According to r2SCAN+rVV10, the reaction O-[C3H9Si]* + AlCl3 → O-AlCl2* + [C3H9Si]Cl at a full inhibitor layer of (dimethylamino)trimethylsilane (bound by SiMe3(NMe2) + H* → SiC3H9* + C2H7N; 0.7 per nm²) on methylated amorphous SiO2 (a model of SiOCH), with 2.8 Si-CH3 and 1.4 OH per nm² (1.45 nm² cell) (remark: one patch of a glass that a learned potential made; the slab may have a lower form) has a Si–Cl distance between the reacting atoms in the transition state of 2.61 Å, an Al–O distance between the reacting atoms in the transition state of 1.80 Å, a Si–O distance between the reacting atoms in the transition state of 2.34 Å and an Al–Cl distance between the reacting atoms in the transition state of 2.17 Å.